Q: What does PBEsol ΔSCF on r²SCAN+rVV10 geometries give for a surface W atom (bonded to 10 W, and to Br of the adsorbate; level with the adsorbate-free surface's top heavy atom; one of 6 alike) beside intact adsorbed HfBr4 on bare W(110) slab (coverage 0.88 per nm²) (remark: its lab check passed, but had no case like this; at best metastable, as a reacted form is lower)?
A: The W 4f7/2 binding energy (referenced to the Fermi level, calibrated to one measured line) is 31.27 eV and the W 4f7/2 core-level shift with respect to the substrate line is -0.12 eV.